Calculated properties

Calculations on KSi3O2N3 [R3] with HSE06 yield a computed direct band gap of 6.05 eV.
With r²SCAN+rVV10, we obtain for BaI2 [P4/nmm] a computed direct band gap of 3.29 eV.
With HSE06, we obtain for InClF2 [#136] a computed direct band gap of 4.57 eV.
With r²SCAN+U, we obtain for BaFe5O7 [#1] a computed direct band gap of 1.33 eV.
With r²SCAN+rVV10, we obtain for sulvanite Cu3VS4 [#215] a computed direct band gap of 1.54 eV.
With HSE06, we obtain for Ag3F8 [P-1] a computed direct band gap of 2.13 eV.
Calculations on lithium thioantimonate [#31] with r²SCANh yield a computed direct band gap of 3.40 eV, a computed E_gap with SO coupling of 3.35 eV, a calculated density of 2.57 g/cm^3 and an energy above the convex hull of competing phases of -36 meV/atom.
With r²SCAN+U, we obtain for Fe2SiO5 [#141] a computed direct band gap of 1.66 eV.
With r2SCAN, we obtain for lithium beryllium phosphate [#33] a computed direct band gap of 7.23 eV.
Calculations on K2NaMnF6 [#128] with r²SCAN+U yield a computed direct band gap of 1.79 eV.
With r²SCANh, we obtain for zinc indium sulfide [#82] a computed direct band gap of 2.70 eV, a calculated density of 4.16 g/cm^3 and an energy above the convex hull of competing phases of 10 meV/atom. Experimentally, ZnIn2S4 ((III)a layered polytype, R3m) has a density of 4.42 g/cm³. Experimentally, ZnIn2S4 (hexagonal, P63mc) has an optical gap of 2.44 eV (powder, hydrothermal flower-like particles about 1 um across, approximate value, UV-vis diffuse reflectance).
With HSE06, we obtain for bismuth oxysulfide [#139] a computed direct band gap of 2.30 eV.